DFT results

YSc3Ir4 (#123); r2SCAN; reflectivity for light of wavelength 450 nm 31 %; reflectivity for light of wavelength 550 nm 54 %; reflectivity for light of wavelength 633 nm 66 %; reflectivity for light of wavelength 650 nm 68 %
Na2TlTaO4 (#121); r2SCAN; nearest-neighbour Ta–O distance 1.86 Å; nearest-neighbour Na–O distance 2.31 Å; nearest-neighbour Tl–O distance 2.84 Å